Calculated properties

Ga5PAs4 (space group I-4m2); DFT-PBEsol; orientationally averaged effective hole mass (harmonic average): 0.098 m_0; polycrystalline shear modulus in the Voigt-Reuss-Hill approximation: 45.04 GPa; E_VRH: 111.9 GPa; C11: 140.3 GPa; C12: 25.09 GPa